Crystal & Symmetry & Method & Result \\
\hline
CuZn2Ga8 & C2/m & r²SCAN & quadrupole coupling size (Zn) 13.0 MHz; highest NQR line (Zn) 3.80 MHz \\
Cs8Sb2Se & Immm & r²SCAN+rVV10 shifted to the HSE06 gap & calculated onset above band gap 0.48 eV; onset of direct absorption at 10 per μm 2.08 eV; direct absorption at 589 nm 12 per μm; efficiency of an ideal solar cell 0.5 μm thick by direct absorption 20.8 % \\
Cs2KPuO5 & Immm & r²SCAN & magnetic moment 0.0 μB per atom \\
dibarium ferrite & Imma & r²SCAN+U & energy above hull 22 meV/atom; density 5.85 g/cm³ \\
Ir3Zn & C2/m & r²SCAN & mean Bader basin volume (Ir) 15.4 Å³; mean Bader basin volume (Zn) 9.9 Å³ \\
CaAl11 & I41/amd & r²SCAN & volume 18 Å³ per atom \\
Ti6IrGe2 & P-62m & r²SCAN & calculated band gap with spin-orbit coupling 0.00 eV \\
BaMnCoAs2 & I-4m2 & r²SCAN & magnetic moment 0.0 μB per atom \\